When the (10-1) surface of LuMg4Al3Cr4S16 (space group P2/m) is calculated with DFT-r2SCAN, the surface energy per unit area is 1.06 J m-2.
We ran r2SCAN+rVV10 on the (11-24) ZrTiAl surface (space group P63/mmc) and found that its surface energy per unit area is 2.18 J m-2.
We ran r2SCAN+rVV10 on the (10-11) surface of Ba2CuO2Br (space group R-3m) and found that its surface energy per unit area is 0.66 J m-2.
When the (111) barium iridate surface (space group C2/c) is calculated with DFT-r2SCAN, the surface energy per unit area is 0.89 J m-2.
We ran DFT-r2SCAN on the (10-13) NdPdAs surface (space group P63/mmc) and found that its surface energy per unit area is 1.15 J m-2.
We ran DFT-r2SCAN on the (10-10) surface of Hf9W4B (space group P63/mmc) and found that its surface energy per unit area is 2.33 J m-2.
We ran DFT-r2SCAN on the (100) TaPt3 surface (space group Pmmn) and found that its surface energy per unit area is 2.00 J m-2.
We ran DFT-r2SCAN on the (10-10) LaNi4B surface (space group P6/mmm) (no spin) and found that its surface energy per unit area is 1.81 J m-2.
We ran DFT-r2SCAN on the (11-1) surface of Pt8(SO4)7(SeO4) (space group C2) (remark: may be polar) and found that its surface energy per unit area is 0.74 J m-2.
When the (111) Zn2Sn2Sb3P surface (space group C2) is calculated with DFT-r2SCAN, the surface energy per unit area is 0.54 J m-2.
We ran DFT-r2SCAN on the (110) CaCuSn3 surface (space group I4mm) and found that its surface energy per unit area is 0.50 J m-2.
When the (12-32) Sc2Zn16Ge surface (space group R3m) is calculated with DFT-r2SCAN, the surface energy per unit area is 1.12 J m-2.